Formula; Case; Theory; Remark; Result
SiF₄ on amorphous SiO₂ with 4.1 OH/nm²; non-dissociative adsorption, θ = 0.69 nm⁻²; RPBE-D3//r²SCAN+rVV10; "the same calculation in r2SCAN+rVV10 missed its lab check; one small patch, and a learned potential made the glass; the surface is metastable, as it has a lower form"; adsorption energy, negative when adsorption is favourable -0.40 eV
SiH2(NEt2)2 adsorbed on a free monolayer of MoS2; non-dissociative adsorption, θ = 0.72 nm⁻²; HSE06-D3//r²SCAN+rVV10; not checked against measurements; adsorption energy, negative when adsorption is favourable -0.97 eV
HfCl₄ adsorbed on the clean GaSb(110) surface; non-dissociative adsorption, θ = 0.63 nm⁻²; ωB97M-V//r²SCAN+rVV10; the same calculation in r2SCAN+rVV10 missed its lab check; adsorption energy, negative when adsorption is favourable -1.17 eV
RuCp2 adsorbed on hydroxylated monoclinic HfO2(001), with 7.6 bridging OH per nm²; non-dissociative adsorption, θ = 0.95 nm⁻²; RPBE-D3//r²SCAN+rVV10; not checked against measurements; adsorption energy, negative when adsorption is favourable -0.74 eV
Ru(C6H6)(chd) adsorbed on Ru(0001) precovered with 7.5 O per nm²; 1.59 nm² cell, chd: 1,3-cyclohexadiene; RPBE//rev-vdW-DF2; the same calculation in rev-vdW-DF2 missed its lab check on clean surfaces; "surface binding energy of the adsorbate, E_b (negative if bound) 0.63 eV; change in adsorption energy relative to the clean surface (positive = weaker binding) 0.43 eV"
Si(nPr)(OMe)3 adsorbed on β-Si3N4(0001) with 6.0 NH2 and 6.0 NH per nm²; non-dissociative adsorption, θ = 0.67 nm⁻²; RPBE-D3//r²SCAN+rVV10; not checked against measurements; adsorption energy, negative when adsorption is favourable -0.77 eV
atomic Cl adsorbed on fluorinated wurtzite ZnO(10-10), with 11.9 F per nm²; coverage of 0.75 nm⁻²; rev-vdW-DF2//r²SCAN+rVV10; "not checked against measurements; the gap nearly closes, so it's sensitive to the cell and method; the surface is metastable, as it has a lower form; a bond of the surface opens"; "adsorption energy, negative when adsorption is favourable -1.31 eV; binding energy relative to ½ Cl₂ (negative = more stable than ½ Cl₂) 0.10 eV"
H₂O₂ at the mono-H-terminated Si(111) surface, one H per topmost Si; non-dissociative adsorption, θ = 0.87 nm⁻²; ωB97M-V//r²SCAN+rVV10; "not checked against measurements; at best metastable, as a reacted form is lower in r2SCAN+rVV10"; adsorption energy, negative when adsorption is favourable -0.20 eV
CH₃CH₂CH₃ adsorbed on NiAl(110) exposing both Al and Ni atoms; -; RPBE//rev-vdW-DF2; the same calculation in rev-vdW-DF2 missed its lab check; "surface binding energy of the adsorbate, E_b (negative if bound) 0.16 eV; reaction energy of formation from gaseous CH₄ and gaseous H₂ 1.76 eV"
Ru(EtCp)2 adsorbed on bare cubic TaN(100), distorted; non-dissociative adsorption, θ = 0.65 nm⁻²; r²SCAN+rVV10; "this method missed its lab check; the thin slab distorts; the surface is metastable, as it has a lower form"; adsorption energy, negative when adsorption is favourable -1.18 eV
HCN adsorbed on (112)-oriented, Si-terminated tetragonal MoSi₂ after predeposition of 16.9 Si atoms per nm²; 1.24 nm² of surface per periodic cell; optB88-vdW//rev-vdW-DF2; "the same calculation in rev-vdW-DF2 missed its lab check on clean surfaces; the surface itself rearranges; the layer rearranges into a lower form than its reference; the layer has a lower arrangement that the search missed"; "surface binding energy of the adsorbate, E_b (negative if bound) -1.85 eV; change in adsorption energy relative to the clean surface (positive = weaker binding) -0.25 eV"
HCN adsorbed on Hf/N-terminated HfN(100); -; optB88-vdW//rev-vdW-DF2; "the same calculation in rev-vdW-DF2 missed its lab check; the program warned about an electronic state"; "surface binding energy of the adsorbate, E_b (negative if bound) -1.94 eV; formation energy relative to CH₄(g), NH₃(g) and H₂(g) 1.16 eV"